Ga2InAs3(100) surface (Imm2, No. 44), 6.1 Å thick film
functional: DFT (LDA)
electron affinity χ: 4.96 eV

HfSiO4 (Cmmm), (010) surface, 9.8 Å film
functional: r2SCAN+D3(BJ)-ATM
ionisation energy: 7.03 eV